Simulation summary

r2SCAN run on TlAgO(SeO4) (C2/c) finished: distance to the next valence band = 0.00 eV